Computed values

Q: What does hybrid DFT (HSE06) give for Ce(SO₄)(OH) (P2₁/c)?
A: The computed minimum direct band gap is 4.63 eV.

Q: What does hybrid DFT (HSE06) give for CsYbS₂ (P6₃/mmc)?
A: The computed minimum direct band gap is 2.40 eV.

Q: What does hybrid DFT (HSE06) give for LiNi6O6F (I4/mmm)?
A: The computed minimum direct band gap is 4.86 eV.

Q: What does hybrid DFT (HSE06) give for CsNpBr6 (R-3m)?
A: The computed minimum direct band gap is 1.62 eV.